* Hf4AuZnC2 (P-6m2), O substituting for C, 1 in 8: HSE06 energy of substitution -2.9 eV
* calcium chromium tantalum oxide (Ca2CrTaO6) (#12), Cr-site Ni (Ni(Cr)), 1 in every 4 substituted: r²SCAN+rVV10 (remark: not the ground state) computed widest band gap in the vicinity of the Fermi level 1.919 eV, computed electronic gap between occupied and empty levels 0.000 eV
* MnAl2 (Fddd), (010) surface, 3.9 Å film: PBEsol+SOC work function Φ 4.7 eV
* MgTa2Pd9 intermetallic (#123), neutral N interstitial (N(i)), pure-element reservoirs, 24-atom supercell: GGA-PBEsol energy of formation 1.0 eV